| Formula | Space group | Case | Method | Remark | Result |
|---|---|---|---|---|---|
| LaFeAl<sub>2</sub>O<sub>6</sub> | R3 | F on the O site (site 1 of 2), 16.7% F-doped | DFT (r2SCAN) | not the ground state | net spin moment of the cell 4 μB; largest spin moment on one atom 3.456 μB |
| Ta<sub>2</sub>InSe<sub>2</sub>S<sub>2</sub>(100) surface | Imm2 | t<sub>film</sub> = 5.1 Å | r²SCAN+SOC | - | density of states within about 0.2 eV of the Fermi level 0.304 states/eV per atom |
| Ti<sub>2</sub>Ni<sub>3</sub>Si<sub>4</sub> | Cmce | - | DFT (r2SCAN) | - | volume 12 Å³/atom |
| RuPS | P21/c | - | hybrid DFT (HSE06) | - | calculated band gap 1.3 eV |
| Sn2Ag3AuIn2Bi2 | P3m1 | - | r²SCAN+D3(BJ)-ATM | - | volume 28 Å³/atom |
| Co<sub>9</sub>B<sub>2</sub>Si<sub>4</sub> | I-42m | neutral Co vacancy (4-fold site), 30-atom supercell | r²SCAN+rVV10 | - | density of states within about 0.4 eV of the Fermi level 0.520 states/eV per atom; spin polarisation near the Fermi level -24.91 %; net spin moment of the cell 11.98 μB; largest spin moment on one atom 1.063 μB |
| GaBAsSb | Pmm2 | neutral Ga on the Sb site, 32-atom supercell, referenced to the pure elements | DFT-PBEsol | - | defect formation energy -0.4 eV |
| LaAg<sub>2</sub>Al<sub>2</sub> | Cmme | - | TASK | - | density of states within about 0.4 eV of the Fermi level 0.470 states/eV per atom |
| Rb2PdAgF6 | I4/mmm | - | DFT-PBEsol | - | lattice constant a 6.112 Å; lattice constant c 8.649 Å |
| AuSn | P4/mmm | (110) surface, 4.9 Å film | DFT-PBEsol | doubtful | density of states within about 0.2 eV of the Fermi level 0.523 states/eV per atom |
| ordered Ta<sub>1.6</sub>Nb<sub>0.4</sub>C | P-1 | Hf on the Ta site (site 1 of 4), substituted fraction x = 1/16 | DFT (r2SCAN) | - | density of states within about 0.4 eV of the Fermi level 0.272 states/eV per atom |
| Ge3SSeTe | Cm | (010) surface, 9.9 Å film | DFT (r2SCAN) | doubtful: it includes the strain energy of another functional's geometry | surface energy 0.2 J/m2 |
| Ni2VP3 | Pmc21 | - | DFT-PBEsol | - | energy of formation -0.7 eV/atom |
| ZrPtSSe<sub>3</sub> | Pm | two-dimensional crystal, 3 ML | r²SCAN+D3(BJ) | doubtful | ionization energy 5.4 eV |
| Na3LuCl6 | R-3 | - | PET-OMAD-S (machine-learned potential) | without LO-TO splitting | top optical phonon 254 cm-1 |
| VPtSe4 | - | phosphorus at the selenium position (P(Se)) (site 3 of 4) in a sheet, 6.25% P substitution | DFT (LDA) | - | net spin moment of the cell 3 μB; largest spin moment on one atom 1.057 μB |